First-principles data

La2GdO3 in P-3m1, (10-13) surface by DFT (r2SCAN) => surface energy 0.98 J m⁻²